Computed values

1. Cd$_3$Zn$_2$S$_3$Te$_2$ (Cm, No. 8), Ga atom occupying a Cd lattice site (site 3 of 3), substituted fraction x = 1/9: vdW-DF substitution energy 0.7 eV
2. BaSiSe$_3$ (C2/m, No. 12), Ga atom occupying a Si lattice site, substituted fraction x = 1/8: vdW-DF-cx (remark: doubtful: it includes the strain energy of another functional's geometry) substitution energy 0.7 eV
3. B2 RuAl, Re atom occupying a Ru lattice site, substituted fraction x = 1/16: r2SCAN+SOC substitution energy 1.3 eV
4. cubic BaZrO$_3$, Pd atom occupying a Zr lattice site, substituted fraction x = 1/8: OFR2 (remark: doubtful: it includes the strain energy of another functional's geometry) substitution energy 9.2 eV
5. K$_2$AgSb (Cmcm, No. 63), Cd atom occupying an Ag lattice site, substituted fraction x = 1/8: LDA (remark: doubtful: it includes the strain energy of another functional's geometry) substitution energy 0.5 eV
6. SiGe (Cm, No. 8), Al atom occupying a Si lattice site (next to 3 Ge and 1 Si), substituted fraction x = 1/18: r2SCAN substitution energy 0.5 eV
7. PdNiSb (F-43m), Ge substituting for Sb, 1 in 8: BEEF-vdW substitution energy 0.5 eV
8. Fr$_4$AuBr$_3$ (Cmmm, No. 65), Cu atom occupying an Au lattice site, substituted fraction x = 1/4: r2SCAN substitution energy 1.8 eV